Simulation summary

[rev-vdW-DF2//r2SCAN+rVV10] methyl-terminated amorphous SiO2 with residual OH (2.8 Si-CH3 and 1.4 OH per nm²), a model of SiOCH, reaction O-[C4H12NSi]* + MoCl5 → O-MoCl4* + [C4H12NSi]Cl at a full inhibitor layer of bis(dimethylamino)dimethylsilane (bound by SiMe2(NMe2)2 + H* → SiC4H12N* + C2H7N; 0.7 per nm²), 1.45 nm² of surface per supercell (remark: not checked against measurements; one patch of a glass that a learned potential made; the adsorbed precursor is ionized, so this holds only at about one per cell; the slab may have a lower form): ΔE‡ (from the adsorbed state) = 2.76 eV